crystal & system & functional & remark & ¹⁷O NMR quadrupolar coupling parameter C_Q [MHz] & quadrupolar asymmetry parameter η$_Q$ \\
\hline
InGaZnO$_4$ quenched into the amorphous state at 3 K ps⁻¹ & O atom (bonded to 2 Ga and 1 Zn; to 3 Ga and 1 Zn without the defect; 3.02 Å from the defect) at an O vacancy holding one H (charge +1; as H on metal; the missing O was bonded to 1 Ga and 3 Zn; nearest metals Ga at 1.8 Å, Zn at 1.9 Å, Zn at 2.9 Å, Zn at 3.1 Å and Ga at 3.3 Å) & r²SCAN & such values missed their lab check; a learned potential made the glass; includes a lasting rearrangement of the glass; the sign means little, as η is near 1 & 3.75 & 0.96 \\